{"formula": "amorphous In-Ga-Zn-O (In:Ga:Zn = 1:1:4)", "case": "O atom (bonded to 1 Ga and 2 Zn; 3.01 Å from the defect) at an O vacancy holding one H (charge +1; as H on metal; the missing O was bonded to 1 In and 2 Zn; nearest metals Zn at 1.7 Å, Zn at 1.7 Å, Zn at 2.8 Å, In at 3.0 Å and In at 3.3 Å)", "xc": "DFT (r2SCAN)", "remark": "such values missed their lab check; a learned potential made the glass; includes a lasting rearrangement of the glass", "quadrupole coupling C_Q of ¹⁷O [MHz]": 4.67, "field-gradient asymmetry η": 0.36}
{"formula": "amorphous gallium zinc oxide with an atomic Ga:Zn ratio of 2:1", "case": "O atom (bonded to 2 Ga and 1 Zn at 1.83 to 1.91 Å), pristine, quenched model 7", "xc": "r²SCAN with semicore states", "remark": "such values missed their lab check; a learned potential made the glass", "quadrupole coupling C_Q of ¹⁷O [MHz]": 3.99}
{"formula": "amorphous In-Ga oxide (In:Ga = 1:5)", "case": "O atom (bonded to 3 Ga; 3.29 Å from the defect) at interstitial H (charge +1; as a hydroxyl; nearest metals Ga at 2.5 Å, Ga at 2.6 Å, In at 2.8 Å, Ga at 2.8 Å and In at 2.9 Å)", "xc": "DFT (r2SCAN)", "remark": "such values missed their lab check; a learned potential made the glass", "quadrupole coupling C_Q of ¹⁷O [MHz]": 5.48, "field-gradient asymmetry η": 0.53}
{"formula": "amorphous In-Ga-Zn oxide (In:Ga:Zn = 1:4:1)", "case": "O atom (bonded to 1 In, 1 Ga and 1 Zn; 3.35 Å from the defect) at an O vacancy (charge +2; the missing O was bonded to 1 In, 1 Ga and 1 Zn; nearest metals Ga at 2.4 Å, Zn at 2.6 Å, In at 2.6 Å, Ga at 2.8 Å and Ga at 2.9 Å)", "xc": "HSE06 on r²SCAN geometries", "remark": "such values missed their lab check; a learned potential made the glass", "quadrupole coupling C_Q of ¹⁷O [MHz]": 5.72}
{"formula": "amorphous In-Ga-Zn-O (In:Ga:Zn = 2:3:1)", "case": "O atom (bonded to 3 Ga; 3.15 Å from the defect) at an O vacancy (charge 0; the missing O was bonded to 2 In and 2 Ga; nearest metals Ga at 1.6 Å, In at 2.0 Å, In at 2.2 Å, Ga at 2.2 Å and Zn at 3.5 Å)", "xc": "DFT (r2SCAN)", "remark": "such values missed their lab check; a learned potential made the glass", "quadrupole coupling C_Q of ¹⁷O [MHz]": 5.29, "field-gradient asymmetry η": 0.53}
{"formula": "amorphous In-Ga-Zn oxide (In:Ga:Zn = 10:1:1)", "case": "O atom (bonded to 2 In, 1 Ga and 1 Zn at 1.91 to 2.32 Å), defect-free, quenched sample 7", "xc": "LAK on r²SCAN geometries", "remark": "such values missed their lab check; a learned potential made the glass", "quadrupole coupling C_Q of ¹⁷O [MHz]": -2.42}
{"formula": "amorphous indium zinc oxide with an atomic In:Zn ratio of 2:1", "case": "O atom (bonded to 2 In and 2 Zn; 3.06 Å from the defect) at an O vacancy holding one H (charge -1; as H on metal; the missing O was bonded to 2 In and 1 Zn; nearest metals In at 1.4 Å, In at 2.0 Å, Zn at 3.1 Å, Zn at 3.2 Å and In at 3.7 Å)", "xc": "DFT (r2SCAN)", "remark": "such values missed their lab check; a learned potential made the glass; metals trap two of the electrons, and in HSE06 such forms are almost never as stable as charge +1; includes a lasting rearrangement of the glass", "quadrupole coupling C_Q of ¹⁷O [MHz]": -3.03, "field-gradient asymmetry η": 0.77}
{"formula": "amorphous In-Ga-Zn-O (In:Ga:Zn = 2:1:2)", "case": "O atom (bonded to 2 In, 1 Ga and 1 Zn; to 1 In, 1 Ga and 1 Zn without the defect; 2.45 Å from the defect) at an O vacancy holding one H (charge -1; as H on metal; the missing O was bonded to 2 In and 1 Ga; nearest metals Ga at 1.6 Å, In at 1.6 Å, In at 2.8 Å, Ga at 3.2 Å and Zn at 3.5 Å)", "xc": "LAK on r²SCAN geometries", "remark": "such values missed their lab check; a learned potential made the glass; it may ionize in a larger cell; metals trap two of the electrons, and in HSE06 such forms are almost never as stable as charge +1", "quadrupole coupling C_Q of ¹⁷O [MHz]": 1.03}
{"formula": "amorphous In-Zn oxide (In:Zn = 1:5)", "case": "O atom (bonded to 4 Zn at 1.93 to 2.07 Å), defect-free, quenched sample 5", "xc": "r²SCAN with semicore states", "remark": "such values missed their lab check; a learned potential made the glass", "quadrupole coupling C_Q of ¹⁷O [MHz]": 2.60}
{"formula": "amorphous Ga-Zn oxide (Ga:Zn = 1:2)", "case": "O atom (bonded to 4 Zn; to 1 Ga and 3 Zn without the defect; 2.68 Å from the defect) at an O vacancy (charge +2; the missing O was bonded to 1 Ga and 2 Zn; nearest metals Zn at 1.7 Å, Ga at 2.6 Å, Zn at 3.1 Å, Zn at 3.2 Å and Ga at 3.3 Å)", "xc": "DFT (r2SCAN)", "remark": "such values missed their lab check; a learned potential made the glass", "quadrupole coupling C_Q of ¹⁷O [MHz]": 4.80, "field-gradient asymmetry η": 0.81}
{"formula": "amorphous In-Zn oxide (In:Zn = 1:2)", "case": "O atom (bonded to 2 In and 2 Zn at 1.89 to 2.33 Å), defect-free, quenched sample 7", "xc": "r²SCAN with semicore states", "remark": "such values missed their lab check; a learned potential made the glass", "quadrupole coupling C_Q of ¹⁷O [MHz]": 2.11}
{"formula": "amorphous In-Ga-Zn-O (In:Ga:Zn = 3:1:1)", "case": "O atom (bonded to 4 In; 2.86 Å from the defect) at an O vacancy holding one H (charge -1; as H on metal; the missing O was bonded to 2 In, 1 Ga and 1 Zn; nearest metals Zn at 2.0 Å, Ga at 2.1 Å, In at 2.3 Å, In at 2.5 Å and In at 3.2 Å)", "xc": "DFT (r2SCAN)", "remark": "such values missed their lab check; a learned potential made the glass; it may ionize in a larger cell; metals trap two of the electrons, and in HSE06 such forms are almost never as stable as charge +1", "quadrupole coupling C_Q of ¹⁷O [MHz]": 1.80, "field-gradient asymmetry η": 0.21}
{"formula": "amorphous gallium zinc oxide with an atomic Ga:Zn ratio of 1:5", "case": "O atom (bonded to 2 Ga and 1 Zn; 3.42 Å from the defect) at interstitial H (charge -1; as a hydroxyl; nearest metals Zn at 2.3 Å, Zn at 2.4 Å, Zn at 2.5 Å, Ga at 2.5 Å and Zn at 2.7 Å)", "xc": "LAK on r²SCAN geometries", "remark": "such values missed their lab check; a learned potential made the glass; metals trap two of the electrons, and in HSE06 such forms are almost never as stable as charge +1; includes a lasting rearrangement of the glass", "quadrupole coupling C_Q of ¹⁷O [MHz]": 5.31}
{"formula": "amorphous InGaZnO4 of low density (5.24 g/cm³)", "case": "O atom (bonded to 2 Ga and 1 Zn; 3.34 Å from the defect) at an O vacancy holding one H (charge -1; as H on metal; the missing O was bonded to 2 In and 1 Zn; nearest metals In at 1.5 Å, In at 1.8 Å, Zn at 2.1 Å, Ga at 3.3 Å and Zn at 3.5 Å)", "xc": "DFT (r2SCAN)", "remark": "such values missed their lab check; a learned potential made the glass; it may ionize in a larger cell; metals trap two of the electrons, and in HSE06 such forms are almost never as stable as charge +1", "quadrupole coupling C_Q of ¹⁷O [MHz]": 4.93, "field-gradient asymmetry η": 0.80}
{"formula": "amorphous Ga2O3", "case": "O atom (bonded to 3 Ga at 1.86 to 1.93 Å) (the 3rd highest in coupling of 3 such), defect-free, quenched sample 5", "xc": "r²SCAN with semicore states", "remark": "such values missed their lab check; a learned potential made the glass", "quadrupole coupling C_Q of ¹⁷O [MHz]": 4.69}
{"formula": "amorphous indium gallium oxide with an atomic In:Ga ratio of 3:1", "case": "O atom (bonded to 3 In; 3.75 Å from the defect) at an O vacancy (charge +2; the missing O was bonded to 3 In and 1 Ga; nearest metals Ga at 2.0 Å, In at 2.3 Å, In at 2.7 Å, In at 2.8 Å and In at 3.1 Å)", "xc": "LAK on r²SCAN geometries", "remark": "such values missed their lab check; a learned potential made the glass", "quadrupole coupling C_Q of ¹⁷O [MHz]": 3.88}
{"formula": "amorphous In-Ga-Zn-O (In:Ga:Zn = 2:1:3)", "case": "O atom (bonded to 2 In and 1 Zn; 2.73 Å from the defect) at interstitial H (charge -1; as H on metal; nearest metals In at 1.9 Å, In at 2.5 Å, In at 2.5 Å, Zn at 2.5 Å and Ga at 2.7 Å)", "xc": "LAK on r²SCAN geometries", "remark": "such values missed their lab check; a learned potential made the glass; usually not the lowest form at this charge", "quadrupole coupling C_Q of ¹⁷O [MHz]": 4.32}
{"formula": "amorphous indium zinc oxide with an atomic In:Zn ratio of 5:1", "case": "O atom (bonded to 3 In and 1 Zn at 2.04 to 2.36 Å), pristine, quenched model 4", "xc": "LAK on r²SCAN geometries", "remark": "such values missed their lab check; a learned potential made the glass", "quadrupole coupling C_Q of ¹⁷O [MHz]": 1.71}
{"formula": "amorphous In-Ga-Zn oxide (In:Ga:Zn = 4:1:1)", "case": "O atom (bonded to 3 In and 1 Zn; 2.76 Å from the defect) at an O vacancy holding two H (charge +2; as one H on metal and a hydroxyl; the missing O was bonded to 3 In; nearest metals In at 2.1 Å, In at 2.1 Å, In at 2.2 Å, In at 3.0 Å and In at 3.5 Å)", "xc": "LAK on r²SCAN geometries", "remark": "such values missed their lab check; a learned potential made the glass; the structure isn't a minimum in HSE06", "quadrupole coupling C_Q of ¹⁷O [MHz]": -0.76}
{"formula": "amorphous In2O3", "case": "O atom (neighbours In at 2.11 Å (which has 5 O), In at 2.19 Å (6 O), In at 2.31 Å (6 O), In at 2.34 Å (6 O), In at 2.62 Å (6 O); 2.44 Å from the defect) at an O vacancy (charge +2; the missing O was bonded to 3 In; nearest metals In at 2.2 Å, In at 2.3 Å, In at 2.4 Å, In at 3.1 Å and In at 3.2 Å)", "xc": "DFT (r2SCAN)", "remark": "such values missed their lab check; a learned potential made the glass; the sign means little, as η is near 1", "quadrupole coupling C_Q of ¹⁷O [MHz]": 2.15, "field-gradient asymmetry η": 0.88}
{"formula": "amorphous In-Ga-Zn-O (In:Ga:Zn = 1:2:1)", "case": "O atom (bonded to 1 In, 1 Ga and 2 Zn; 2.85 Å from the defect) at interstitial H (charge +1; as a hydroxyl; nearest metals Ga at 2.4 Å, Zn at 2.6 Å, Ga at 2.7 Å, Ga at 3.3 Å and In at 3.4 Å)", "xc": "DFT (r2SCAN)", "remark": "such values missed their lab check; a learned potential made the glass", "quadrupole coupling C_Q of ¹⁷O [MHz]": 2.99, "field-gradient asymmetry η": 0.63}
{"formula": "amorphous In-Ga-Zn oxide (In:Ga:Zn = 3:2:1)", "case": "O atom (bonded to 2 In and 1 Ga; to 2 In and 2 Ga without the defect; 3.62 Å from the defect) at interstitial H (charge -1; as a hydroxyl; nearest metals Ga at 2.3 Å, In at 2.3 Å, In at 2.6 Å, In at 2.9 Å and Ga at 2.9 Å)", "xc": "LAK on r²SCAN geometries", "remark": "such values missed their lab check; a learned potential made the glass; it may ionize in a larger cell; metals trap two of the electrons, and in HSE06 such forms are almost never as stable as charge +1", "quadrupole coupling C_Q of ¹⁷O [MHz]": 2.49}
{"formula": "amorphous indium gallium oxide with an atomic In:Ga ratio of 1:2", "case": "O atom (bonded to 2 In and 1 Ga; 2.88 Å from the defect) at an O vacancy holding one H (charge +1; as H on metal; the missing O was bonded to 1 In and 2 Ga; nearest metals Ga at 1.9 Å, In at 2.2 Å, Ga at 2.3 Å, Ga at 3.1 Å and Ga at 3.7 Å)", "xc": "DFT (r2SCAN)", "remark": "such values missed their lab check; a learned potential made the glass", "quadrupole coupling C_Q of ¹⁷O [MHz]": 6.02, "field-gradient asymmetry η": 0.23}
{"formula": "amorphous In-Ga oxide (In:Ga = 2:1)", "case": "O atom (bonded to 1 In and 2 Ga; to 2 In and 2 Ga without the defect; 3.88 Å from the defect) at an O vacancy (charge 0; the missing O was bonded to 1 In and 2 Ga; nearest metals In at 1.5 Å, Ga at 1.9 Å, In at 3.2 Å, Ga at 3.2 Å and Ga at 3.4 Å)", "xc": "HSE06 on r²SCAN geometries", "remark": "such values missed their lab check; a learned potential made the glass; includes a lasting rearrangement of the glass", "quadrupole coupling C_Q of ¹⁷O [MHz]": 4.71}